Calculated properties

RPBE-D3//r2SCAN+rVV10 run on imidazole adsorbed on Si(100)-(2×1), with one Cl on each dimer atom, molecular adsorbate, areal density 0.85 nm⁻² (remark: not checked against measurements; a bond of the surface opens) finished: electronic adsorption energy ΔE_ads, exothermic negative = -0.13 eV
rev-vdW-DF2//r2SCAN+rVV10 run on HfCl4 on amorphous SiO2 (4.1 F per nm²), molecular adsorbate, areal density 0.69 nm⁻² (remark: not checked against measurements; one small patch, and a learned potential made the glass; the surface is metastable, as it has a lower form) finished: electronic adsorption energy ΔE_ads, exothermic negative = -0.45 eV
optB88-vdW//rev-vdW-DF2 run on SiBr3I adsorbed on Si-terminated t-MoSi2(112) (remark: the same calculation in rev-vdW-DF2 missed its lab check; an adsorbate has partly split) finished: adsorbate binding energy (negative = attractive) = -1.16 eV, formation energy (gas-phase reference states: HBr, SiH4, HI, H2) = -4.16 eV
HSE06-D3//r2SCAN+rVV10 run on SiF4 adsorbed on β-Si3N4(0001) with 6.0 F and 6.0 NH per nm², coverage 0.67 per nm², intact (remark: not checked against measurements) finished: electronic adsorption energy ΔE_ads, exothermic negative = -0.32 eV
r2SCAN+rVV10 run on GaMe3 adsorbed on hydroxylated α-Al2O3(0001), with 15.3 bridging OH per nm², coverage 0.73 per nm², intact (remark: not checked against measurements) finished: electronic adsorption energy ΔE_ads, exothermic negative = -1.20 eV
ωB97M-V//r2SCAN+rVV10 run on bare m-HfO2(-111) with adsorbed CF2, molecular adsorbate, areal density 0.76 nm⁻² (remark: not checked against measurements; at best metastable, as a reacted form is lower in r2SCAN+rVV10) finished: electronic adsorption energy ΔE_ads, exothermic negative = -1.80 eV
rev-vdW-DF2//r2SCAN+rVV10 run on InCl3 adsorbed on hydroxylated bixbyite In2O3(111), with 3.4 bridging OH per nm², coverage 0.56 per nm², intact (remark: not checked against measurements; counts from the monomer, though the vapour can be largely dimers) finished: electronic adsorption energy ΔE_ads, exothermic negative = -2.25 eV
optB88-vdW//rev-vdW-DF2 run on MoI3/Mo(111) (remark: the same calculation in rev-vdW-DF2 missed its lab check) finished: adsorbate binding energy (negative = attractive) = -8.28 eV, formation energy with Mo(s), HI(g) and H2(g) as reference states = -7.69 eV
rev-vdW-DF2 run on iPrCpH adsorbed on bare Cu(111), coverage 1.14 per nm², intact (remark: the same calculation in r2SCAN+rVV10 missed its lab check) finished: electronic adsorption energy ΔE_ads, exothermic negative = -0.86 eV
rev-vdW-DF2 run on chlorine adatom on chlorine-precovered ruthenium (0001) (7.9 × 10¹⁴ preadsorbed atoms/cm²), supercell area of 1.02 nm² (remark: this method missed its lab check on clean surfaces) finished: adsorbate binding energy (negative = attractive) = -2.58 eV, weakening of adsorption relative to the clean surface (positive if weaker) = 1.45 eV
HSE06-D3//r2SCAN+rVV10 run on AlMe2Cl adsorbed on fluorinated monoclinic ZrO2(-111), with 18.0 F per nm², coverage 0.75 per nm², intact (remark: not checked against measurements; counts from the monomer, though the vapour can be largely dimers; the surface is metastable, as it has a lower form; at best metastable, as a reacted form is lower in r2SCAN+rVV10; a bond of the surface opens) finished: electronic adsorption energy ΔE_ads, exothermic negative = -1.60 eV
RPBE-D3//r2SCAN+rVV10 run on SiMe4 adsorbed on bare amorphous InGaZnO4, coverage 0.86 per nm², intact (remark: not checked against measurements; one small patch, and a learned potential made the glass) finished: electronic adsorption energy ΔE_ads, exothermic negative = -0.80 eV